Within r²SCAN+D3(BJ), cubic lanthanum aluminum oxide (+3% [110] uniaxial strain) is found to have an electron effective mass m* of 0.54 m_0.